Crystal; Space group; System; Functional; High-frequency dielectric constant in the independent-particle approximation with spin-orbit coupling
cubic IrSbTh; F-43m, no. 216; gap: HSE06, wavelength: 589, thickness: 500; PBE with spin-orbit coupling, by independent particles and with the shift to HSE06's gap; 18.74